r2SCAN+rVV10 run on bare Ru(0001), reaction C6H6N* + NH3 → aniline + NH2* at a full inhibitor layer of aniline (bound by aniline → C6H6N* + ½ H2; 1.9 per nm²), 1.57 nm² cell finished: net Bader charge of the reacting H atom at the TS = 0.52 e